First-principles data

tin silicide SnSi<sub>3</sub> (No. 59), under biaxial strain of -2.25% in the (010) plane; HSE; largest Sn–ligand distance in the first coordination shell 2.586 Å; out-of-plane strain normal to (010) 1.300 %
SnPbGe2 (Pmc21), -0.8% biaxial strain in the (001) plane; r²SCAN; largest Sn–ligand distance in the first coordination shell 2.667 Å; out-of-plane strain normal to (001) 0.322 %